{"formula": "gaseous Sb(OH)", "case": "name: hydroxoantimony", "xc": "ωB97X-D3(BJ)", "Hirshfeld charge on the Sb atom [e]": 0.19, "Hirshfeld charge on the hydroxo ligand [e]": -0.19, "Hirshfeld spin population on the Sb atom": 1.84, "Hirshfeld spin population on the hydroxo ligand": 0.15}
{"formula": "reaction Ru(Me-amd)2(CO)2* → Ru(CH3NC(CH3)NCH2)(Me-amd)(CO)2* + H* on Ru(0001) precovered with 5.0 H per nm²", "case": "1.59 nm² cell, Me-amd: N,N'-dimethylacetamidinate", "xc": "harmonic transition-state theory on optB88-vdW//rev-vdW-DF2", "remark": "the same calculation in rev-vdW-DF2 missed its lab check on clean surfaces' barriers; the search may have missed a lower arrangement of the layer; may be too fast, as any rise to the separated fragments isn't counted", "log10 of the forward rate constant in s⁻¹ (200 °C)": 6.6, "log10 of the forward rate constant in s⁻¹ (300 °C)": 7.8, "log10 of the forward rate constant in s⁻¹ (400 °C)": 8.7, "log10 of the reaction probability per collision from the gas (300 °C, if the layer doesn't block it)": 0.0}
{"formula": "pair of neutral As and Pb atoms in vacuum", "case": "lowest state identified, spin-unrestricted SCF", "xc": "scalar-relativistic r2SCAN", "remark": "spin-contaminated, so the true ground state's may differ", "net number of unpaired spins (0.4 Å apart)": 1}
{"formula": "the reaction SiClOH* → SiOH* + Cl* on Si-terminated tetragonal MoSi2(112)", "xc": "optB88-vdW//rev-vdW-DF2", "remark": "the same calculation in rev-vdW-DF2 missed its lab check", "activation barrier from the adsorbed reactant [eV]": 0.38}
{"formula": "12.5 cat.% Y-doped tetragonal (P42/nmc) ZrO₂ with charge-compensating vacancies on 3.12% of the oxygen sites and the dopants filling consecutive cation planes perpendicular to the c axis of the polar phase", "case": "no external stress, supercell composition Zr₂₈Y₄O₆₂", "xc": "DFT-r2SCAN", "remark": "the same calculation in r2SCAN+rVV10 missed its lab check; the polar phase is strongly distorted", "energy relative to the polar Pca21 phase [meV per formula unit]": -29.1}
{"formula": "bare Ge(001)-2×1 surface", "case": "reaction BH3(g) → BH2* + H* (dissociative adsorption; BH2 goes to the Sn atom and H to the Ge atom) at the two atoms of one dimer (bare Ge and bare Sn), 2.56 nm² surface cell", "xc": "rev-vdW-DF2//r2SCAN+rVV10", "remark": "r2SCAN+rVV10 missed its lab check on barriers; the adsorbed state is at another site", "activation barrier (from the adsorbed state) [eV]": 0.47}
{"formula": "the reaction Ta(HN(CH3)2)(N(CH3)2)2N* → Ta(N(CH3)2)2N* + HN(CH3)2* on N-terminated ε-TaN(10-11)", "xc": "harmonic transition-state theory on r2SCAN+rVV10//rev-vdW-DF2", "remark": "the same calculation in rev-vdW-DF2 missed its lab check on barriers", "log10 of the forward rate constant in s⁻¹ (200 °C)": 5.7, "log10 of the forward rate constant in s⁻¹ (300 °C)": 7.3, "log10 of the forward rate constant in s⁻¹ (400 °C)": 8.4, "log10 of the backward rate constant in s⁻¹ (300 °C, per site at unit coverages)": -5.0}
{"formula": "w-CoO(0001) with a bridging OH density of 5.7 × 10¹⁴ cm⁻² (Co native oxide model)", "case": "reaction Hf(OiPr)4 → Hf(OiPr)3* + OiPr* (Hf(OiPr)4 = tetraisopropoxohafnium), 1.40 nm² supercell", "xc": "rev-vdW-DF2//r2SCAN+rVV10", "remark": "r2SCAN+rVV10 missed its lab check on barriers; the saddle may be that of another motion; this method nearly closes the oxide's gap", "transition-state energy (relative to the separated reactants) [eV]": -1.54}
{"formula": "hydroxylated monoclinic HfO2(001), with 7.6 bridging OH per nm², after adsorbing 3.8 HCl per nm²", "case": "removal of one surface atom as H2O(g), 1.05 nm² cell", "xc": "r2SCAN+rVV10", "remark": "not checked against measurements; an upper bound", "removal energy (at the easiest site found, with any ligands taken from the surface) [eV]": 1.73}
{"formula": "reduced-density amorphous InGaZnO₄ (ρ = 5.53 g cm⁻³)", "case": "Zn atom (neighbours O at 2.01, 2.06, 2.11, 2.16 and 2.28 Å; nearest metal Zn at 2.91 Å; 5.28 Å from the defect) at an O vacancy holding one H (charge 0; as H on metal; the missing O was bonded to 1 In, 1 Ga and 2 Zn; nearest metals Ga at 1.9 Å, Zn at 2.0 Å, In at 2.2 Å, Zn at 2.7 Å and Ga at 3.5 Å)", "xc": "HSE06 on r2SCAN geometries", "remark": "a learned potential made the glass; it may ionize in a larger cell; this form is never the stable one in HSE06", "net s spin on the atom (in its PAW sphere) [electrons]": 0.006, "net p spin on the atom (in its PAW sphere) [electrons]": 0.004, "net d spin on the atom (in its PAW sphere) [electrons]": 0.001}
{"formula": "reaction CrOCl(g) + e⁻ → CrCl⁺(g) + O⁻(g) + e⁻", "xc": "CCSD(T)//ωB97X-D3(BJ)", "remark": "not checked against measurements; some of this molecule's thresholds have a large triples correction", "thermochemical threshold energy at 0 K [eV]": 12.00}
{"formula": "diamond cubic Si", "sg": "Fd-3m", "case": "Zn on Si's site next to interstitial Fe, charge -1, spin 3/2, about C3v symmetry", "xc": "PBEsol on HSE06 geometries", "net spin on all the Fe atoms [electrons]": 2.24, "net spin on all the Si atoms [electrons]": 0.66, "net spin on all the Zn atoms [electrons]": 0.10}
{"formula": "quartz (SiO₂)", "sg": "No. 154", "case": "S–S defect pair (S_O–S_O), charge 0, atom: Si with 3 O at 1.61 to 1.62 Å and 1 S at 2.09 Å, 2.1 Å from the defect", "xc": "PBEsol ΔSCF on r2SCAN geometries", "remark": "such values missed their lab check; the frozen core may make Si's shifts 10 to 20% too large", "core-level Si 2p binding-energy shift (relative to the perfect crystal) [eV]": -0.34}
{"formula": "Zr adatom on (111)-oriented L12 Al₃Zr with a mixed Al/Zr outermost layer", "case": "surface reconstruction not considered", "xc": "DFT-r2SCAN", "remark": "this method missed its lab check on pure metals' adatoms; its lowest form is Zr on Al's site plus Al adatom; uses lower magnetic states in which it wasn't relaxed", "migration barrier [eV]": 0.67, "activation energy of diffusion, formation plus migration (stoichiometric crystal at 300 °C) [eV]": 3.27, "migration barrier counted from the lowest metastable state on its path [eV]": 0.26, "saddle-point energy relative to the unreconstructed defect [eV]": 0.39}
{"formula": "α-Al2O3", "sg": "R-3c", "case": "C on O's site next to Si on Al's site, charge -1, C1 symmetry", "xc": "HSE06 at r2SCAN's lattice", "bond length C-Si (at the defect) [Å]": 1.727}
{"formula": "β-YF₃", "case": "Ge dopant on an Y site (Ge_Y)", "xc": "DFT-HSE06", "remark": "this method missed its lab check on levels", "zero phonon line (hole capture at charge -2) [eV]": 8.61, "relaxation energy (hole capture at charge -2) [eV]": 1.93, "mean phonon energy (hole capture at charge -2) [meV]": 41, "lower bound on the Huang Rhys factor (hole capture at charge -2)": 46.9, "classical barrier to nonradiative capture (hole capture at charge -2) [eV]": 5.78, "emission peak if radiative (hole capture at charge -2) [eV]": 6.68}
{"formula": "wurtzite Al0.75Sc0.25N with La on 8.33% of the cation sites", "case": "(0001) film at -1% biaxial strain, one quasi-random Al32Sc12La4N48 cell", "xc": "DFT-PBEsol", "remark": "not checked against measurements", "lattice constant a [Å]": 3.264, "lattice constant c [Å]": 5.130}
{"formula": "the reaction C2H5* → CH3CH* + H* on Al-terminated γ-TiAl(110)", "xc": "optB88-vdW//rev-vdW-DF2", "remark": "the same calculation in rev-vdW-DF2 missed its lab check", "activation barrier from the adsorbed reactant [eV]": 0.87}
{"formula": "yttrium cobalt carbide (YCoC₂)", "sg": "No. 38", "case": "r2SCAN-relaxed structure, a < b < c", "xc": "r2SCAN+SOC + Boltzmann transport with a constant mean free path", "remark": "not checked against measurements", "transverse orbital magnetoresistance Δρ/ρ (averaged over three axes, with field times mean free path at 100 T nm) [%]": 1.2, "transverse orbital magnetoresistance Δρ/ρ (averaged over three axes, with field times mean free path at 1000 T nm) [%]": 35, "longitudinal orbital magnetoresistance Δρ/ρ (averaged over three axes, with field times mean free path at 100 T nm) [%]": 0.46, "longitudinal orbital magnetoresistance Δρ/ρ (averaged over three axes, with field times mean free path at 1000 T nm) [%]": 12}
{"formula": "gas-phase reaction Hf(MeCp)(NH2)3 → Hf(MeCp)(NH2)2 + NH2", "xc": "PBE0-D3(BJ)", "remark": "not checked against measurements", "bond dissociation enthalpy at 298 K [kJ/mol]": 410.0, "reaction entropy at 298 K and 1 bar [J/(mol K)]": 175}
{"formula": "the reaction acac* + O* → CH3C(O)CHC(CH2)O* + OH* on Rh(111)", "case": "acac: acetylacetonate", "xc": "harmonic transition-state theory on rev-vdW-DF2", "remark": "this method missed its lab check on barriers", "log10 of the forward rate constant in s⁻¹ (200 °C, per site at unit coverages)": 3.2, "log10 of the forward rate constant in s⁻¹ (300 °C, per site at unit coverages)": 5.0, "log10 of the forward rate constant in s⁻¹ (400 °C, per site at unit coverages)": 6.3, "log10 of the backward rate constant in s⁻¹ (300 °C, per site at unit coverages)": 4.2}
{"formula": "gaseous MnO⁻", "case": "quintet, anion of: manganese monoxide", "xc": "ωB97X-D3(BJ)", "zero-point energy [eV]": 0.050, "harmonic wavenumber [cm-1]": 800}
{"formula": "w-ZnO:Mg with Mg at 16.7% of cation sites", "case": "σ = 0, Zn₄₀Mg₈O₄₈ SQS (one configuration), homogeneous P reversal, wurtzite → h-BN-like → inverted wurtzite", "xc": "r2SCAN+rVV10", "spontaneous polarization (half the charge switched along c) [μC/cm²]": 84.1, "mean travel of the anions relative to the cations [Å]": 1.230, "effective charge of an anion over its travel [e]": -2.00}
{"formula": "H:Si₀.₅Ge₀.₅(100)-2×1 with both atoms of every dimer singly H-terminated", "case": "band of the symmetric Si-C stretch of CH3 bonded to Si (one mode per cell) at the reacting site after the step Si-H* + SiMe3(NMe2) → Si-SiMe3* + HNMe2, cell area 1.2 nm²", "xc": "r2SCAN+rVV10", "remark": "one random arrangement of the alloy; the product may have lower forms", "harmonic wavenumber [cm-1]": 625, "harmonic wavenumber with D in place of H [cm-1]": 560}
{"formula": "a-In₂O₃", "case": "O atom (neighbours In at 2.06 Å (which has 6 O), In at 2.07 Å (5 O), In at 2.23 Å (6 O)), quenched structure 4, no defects, broadening of 1 eV, energy axis shifted so the ZnO peak matches experiment", "xc": "r2SCAN with a full core hole", "remark": "such values missed their lab check; a learned potential made the glass", "onset of the O K-edge absorption (where the cross-section reaches 0.25 Mb) [eV]": 531.12, "centroid of the O K-edge absorption (over 528 to 548 eV) [eV]": 538.13, "peak energy of the O K-edge absorption (1st of 2 peaks) [eV]": 533.5, "peak energy of the O K-edge absorption (2nd of 2 peaks) [eV]": 537.6}
{"formula": "the gas-phase dissociative ionization e⁻ + NiCp(OH) → Ni(OH) + Cp⁺ + 2 e⁻", "xc": "ωB97M-V//ωB97X-D3(BJ)", "remark": "not checked against measurements", "thermochemical threshold energy at 0 K [eV]": 11.75}
{"formula": "SiH₄/InP(110), clean surface", "case": "non-dissociative adsorption, θ = 0.68 nm⁻²", "xc": "rev-vdW-DF2//r2SCAN+rVV10", "remark": "the same calculation in r2SCAN+rVV10 missed its lab check", "adsorption energy (negative if bound) [eV]": -0.30}
{"formula": "bond scission in a free NiCl₂(AsH₃) molecule to form NiCl₂ and AsH₃", "xc": "CCSD(T)//ωB97X-D3(BJ)", "remark": "not checked against measurements", "bond dissociation energy at 0 K [eV]": 0.63}
{"formula": "uncovered (111) face of CoSi₂ with a terminal silicon–cobalt–silicon trilayer", "case": "Cl atom (bonded to Si and Co of the surface) of reacted SiMe2Cl2 (split into C2H6ClSi (on Co) and Cl (on Co and Si)), 0.91 nm⁻² coverage", "xc": "RPBE ΔSCF on r2SCAN+rVV10 geometries", "remark": "not checked against measurements; other products may be lower", "core-level Cl 2p3/2 binding-energy shift (relative to Cl bonded to Si in gaseous SiMe2Cl2, after adding the adsorbate-free surface's work function) [eV]": -1.83}
{"formula": "bare Co(0001) slab", "case": "surface Co atom (bonded to 9 Co, and to S of the adsorbate; 0.1 Å above the adsorbate-free surface's top heavy atom; one of 3 alike) beside reacted EtSH (split into C2H5S (on Co) and H (on Co)), 1.19 nm⁻² coverage", "xc": "PBEsol ΔSCF on r2SCAN+rVV10 geometries", "remark": "its lab check passed, but had no case like this; its calibration, in a metal, may not carry over; other products may be lower; about the mean of a spin-split line", "core-level Co 2p3/2 binding energy (from the Fermi level, calibrated to one measured line) [eV]": 778.23}
{"formula": "W(110)/w-AlN(0001)/W(110) capacitor in short circuit", "case": "6 cation planes thick, bcc W strained to fit the film, abrupt single-domain model, planes counted from the interface that the polarization points away from", "xc": "r2SCAN+rVV10", "remark": "not checked against measurements", "out-of-plane polar cation-anion offset in cation plane 1 [Å]": 0.61, "out-of-plane polar cation-anion offset in cation plane 2 [Å]": 0.60, "out-of-plane polar cation-anion offset in cation plane 3 [Å]": 0.60, "out-of-plane polar cation-anion offset in cation plane 4 [Å]": 0.61, "out-of-plane polar cation-anion offset in cation plane 5 [Å]": 0.61, "out-of-plane polar cation-anion offset in cation plane 6 [Å]": 0.64}
{"formula": "F-exchanged β-Si₃N₄(0001) (initially 6.0 OH and 6.0 NH per nm², 0.7 OH per nm² replaced by F)", "case": "reaction OH(surface) + 1/2 F2(g) → F(surface) + 1/2 O2(g) + 1/2 H2(g), 1.50 nm² surface cell", "xc": "rev-vdW-DF2//r2SCAN+rVV10", "remark": "not checked against measurements; the starting surface has a lower form", "mean reaction energy (from zero up to this coverage) [eV]": -0.58}